Computed values

Within vdW-DF2, HfCp2Me2 adsorbed on bare θ-TaN(0001), ending in Ta (adsorbed without dissociation, 1.12/nm²) (remark: partly dissociated, with a bond stretched by over 18%; the surface is metastable, as it has a lower form; at best metastable, as a reacted form is lower in r2SCAN+rVV10) is found to have a d_min(C_ads-Ta_surf) of 2.16 Å.